Compound  Symmetry  Case  Theory  Remark  Result
rhombohedral IGZO  R3m  iron dopant on an indium site, ordered model, neutral, 5 unpaired electrons, 1e20 defects/cm³  PBEsol (partly with r2SCAN force constants) + T-matrix and Boltzmann transport  the same calculation in r2SCAN missed its lab check; leaves out scattering by the defect's spin or reorientation; the real, disordered material conducts heat much less well  mean phonon-defect scattering rate (0.5 THz) 0.0089 ns⁻¹; mean phonon-defect scattering rate (1 THz) 0.14 ns⁻¹; mean phonon-defect scattering rate (1.5 THz) 0.68 ns⁻¹; mean phonon-defect scattering rate (2 THz) 1.7 ns⁻¹; mean phonon-defect scattering rate (3 THz) 18 ns⁻¹; mean phonon-defect scattering rate (4 THz) 16 ns⁻¹
amorphous SiO2 with 4.1 Si-CH3 per nm²  -  etch step (*O)3Si(CH3) + HF(g) → (*O)3SiF + CH4(g) (HF replacing CH3), at a site where one Si atom starts bonded to O at 1.62, O at 1.64, O at 1.67, C at 1.85 Å, 1.45 nm² cell  ωB97M-V//r2SCAN+rVV10  r2SCAN+rVV10 missed its lab check on barriers; may include the release of crowding strain; one patch of a glass that a learned potential made; one site of one small amorphous model  activation barrier (from the adsorbed state) 1.93 eV; transition-state energy (relative to the separated reactants) 1.53 eV; reverse barrier (from the adsorbed products) 3.37 eV
intermediate in the gas-phase ligand metathesis TiBr4 + AlI3 → TiBr3I + AlBrI2  -  singlet, with both the old and the new bonds  ωB97M-V//ωB97X-D3(BJ)  not checked against measurements  enthalpy at 298 K relative to the separated reactants -38.6 kJ/mol
gas-phase dissociative electron attachment e⁻ + Sn(iPr)(NMe2) → Sn(NMe2) + iPr⁻  -  -  ωB97M-V//ωB97X-D3(BJ)  not checked against measurements  thermochemical threshold energy at 0 K 2.36 eV
O(2×2)/Ru(0001) surface with hcp-site O at 1/4 ML coverage  -  F atom (bonded to C; one of 6 alike) of intact adsorbed hexafluorobutadiene, coverage 0.99 per nm²  RPBE ΔSCF on r2SCAN+rVV10 geometries  not checked against measurements; at best metastable, as a reacted form is lower; a bond of the surface opens  core-level F 1s binding-energy shift (relative to F bonded to C in gaseous C4F6, 1.31 Å from its heavy neighbour, after adding the adsorbate-free surface's work function) -4.24 eV
Al(N(CH3)2)2(Me-AMD) adsorbed on the Al/Co-terminated CoAl(110) surface  -  Me-amd: N,N'-dimethylacetamidinate  rev-vdW-DF2  -  zero-point energy change on adsorption 0.06 eV; net Bader charge on the adsorbate -0.33 e; work function change on adsorption (one adsorbate per 1.6 nm²) -1.09 eV; highest harmonic wavenumber of the adsorbate 3078 cm-1
cubic elemental silicon  Fd-3m  Co_i at the interstitial-type Frank partial, Burgers vector 1/3⟨111⟩, line along ⟨110⟩, fault plane (111), core structure: 5/7 ring, with every atom fourfold, one defect per 15.4 Å of line  HSE06 on r2SCAN geometries  not checked against measurements  most stable charge state (at the core, Fermi level at mid-gap) 0.00 e; most stable charge state (in the bulk, Fermi level at mid-gap) 1 e; transition level above the bulk valence band (+1/0, at the core) 0.49 eV; transition level above the bulk valence band (+1/0, in the bulk) 1.13 eV
gas-phase reaction Pt(PF3)3 → Pt(PF3)2 + PF3  -  -  PBE0-D3(BJ)  not checked against measurements  bond dissociation enthalpy at 298 K 139.6 kJ/mol; reaction entropy at 298 K and 1 bar 162 J/(mol K)
OH-terminated m-HfO2(-111) (terminal OH: 2.3 nm⁻², bridging OH: 2.3 nm⁻²)  -  O atom (in C9H17HfN2O3; bonded to 2 O) of the adsorbed product of the step O-Hf(C5H5)(NMe2)2* + O3 → O-Hf(NMe2)2(C5H5O3)* (earlier: HfCp(NMe2)3 binds at O-H and loses NMe2 as HNMe2), coverage 0.76 per nm²  r2SCAN+rVV10  the product may have lower forms  bond length O-O 1.44 Å; height above the adsorbate-free surface's top heavy atom 4.8 Å
the reaction Mo(CO)2(NO)* → Mo(CO)2* + NO* on Mo(111)  -  -  harmonic transition-state theory on optB88-vdW//rev-vdW-DF2  the same calculation in rev-vdW-DF2 missed its lab check on barriers  log10 of the forward rate constant in s⁻¹ (200 °C) 9.3; log10 of the forward rate constant in s⁻¹ (300 °C) 9.9; log10 of the forward rate constant in s⁻¹ (400 °C) 10.4; log10 of the backward rate constant in s⁻¹ (300 °C, per site at unit coverages) 11.1
monoclinic HfO2(001) slab supported on non-crystalline SiO2  -  O atom (bonded to 2 Si at 1.69 to 1.70 Å and 1 Hf at 2.32 Å; 6.4 Å from the defect's centre; 0.6 Å into the amorphous SiO2 from the interface) at interstitial H (charge +1; 0.4 Å into the amorphous SiO2 from the interface) in a stack  r2SCAN ΔSCF on HSE06 geometries  atoms' shifts narrowly missed their lab check; one small model of the interface  core-level O 1s binding-energy shift (relative to the same atom without the defect) 0.20 eV
wz-CoO(0001) with 5.7 bridging OH nm⁻², as a model of the native oxide on cobalt  -  tetrakis(dimethylamido)hafnium adsorbed on a full inhibitor layer of aniline (bound by aniline + OH* → C6H6N* + H2O; 3.6 per nm²), less one molecule per cell,, 1.40 nm² cell, gas at 10 Pa  transition-state theory on optB88-vdW//r2SCAN+rVV10  not checked against measurements; this method nearly closes the oxide's gap; with estimated vibrations  log10 of the equilibrium fractional coverage by the intact molecule, ignoring reactions (250 °C) -4.2
monoclinic hafnium zirconate  Pc  vacancy–vacancy defect pair (V_Hf–V_O), an ordered alloy, in its lowest form at each charge  hybrid DFT (HSE06)  not checked against measurements  lowest principal value of the elastic dipole (positive if it expands the crystal) (charge -2, Fermi level at the valence band top) 1.5 eV; middle principal value of the elastic dipole (positive if it expands the crystal) (charge -2, Fermi level at the valence band top) 7.9 eV; highest principal value of the elastic dipole (positive if it expands the crystal) (charge -2, Fermi level at the valence band top) 15.1 eV
orthorhombic CaMgPb  Pnma  r2SCAN structure, axes b < a < c  hybrid DFT (HSE06)  its Fermi surface is small, so slight doping could change this greatly  product ρλ of resistivity and mean free path (constant mean free path, along a) 795 ×10⁻¹⁶ Ω m²; product ρλ of resistivity and mean free path (constant mean free path, along b) 1360 ×10⁻¹⁶ Ω m²; product ρλ of resistivity and mean free path (constant mean free path, along c) 858 ×10⁻¹⁶ Ω m²; product ρλ of resistivity and mean free path (constant mean free path, from the conductivity's mean over directions) 950 ×10⁻¹⁶ Ω m²
gas-phase reaction ZrCp(NH2)3 → ZrCp(NH2)2 + NH2  -  -  ωB97M(2)//PBE0-D3(BJ)  not checked against measurements  bond dissociation enthalpy at 298 K 398.7 kJ/mol
otherwise H-terminated Si(001)-(2×1)  -  reaction SiHCl3(g) → SiHCl2* + Cl* (dissociative adsorption) at neighbouring atoms of two dimers in one row (bare Ge and bare Ge), 2.36 nm² cell  HSE06-D3(BJ)//r2SCAN+rVV10  not checked against measurements  adsorption energy before reaction (negative if bound) -0.57 eV; reaction energy (from the separated reactants to the product) -2.20 eV